Calculated properties

[r²SCAN] C15 TaV2: ΔE_f = -0.12 eV per atom
[DFT-LDA] Pb2MgS3 (space group P-3m1): bulk modulus B_0 = 70 GPa
[PET-OMAD-S (machine-learned potential)] intermetallic W2AgPt (space group Pmm2, No. 25) (remark: without LO-TO splitting): highest phonon wavenumber at q = 0 (without LO–TO splitting) = 210 cm-1
[GGA-PBEsol] Al3N2As (space group P3m1, No. 156), on the lattice of Al3N2P: product of resistivity and electron mean free path along the c direction = 29.96 10⁻¹⁶ Ω m²
[GGA-PBEsol] B3 BeS, at 12 GPa (remark: without LO-TO splitting): highest phonon wavenumber at q = 0 (without LO–TO splitting) = 665 cm-1
[GGA-PBE] β-MgPd3: average volume per atom = 15.6 Å³/atom
[WC] B1 ZnO, at 12 GPa: average electron effective mass = 0.21 m₀ [observed: ZnO (P63mc) at ambient pressure: electron mass = 0.26 m_e (average over directions if wurtzite)]
[mBJ] cristobalite-type BPO4, at 1.5 GPa: average electron effective mass = 0.67 m₀